DFT results

r2SCAN meta-GGA run on C2MgO6Sr (No. 148) finished: energy of formation = -2.33 eV per atom
r2SCAN meta-GGA run on Lu2TiTa2Ru10Sn5 (I4/mmm), (100) surface finished: work function = 4.25 eV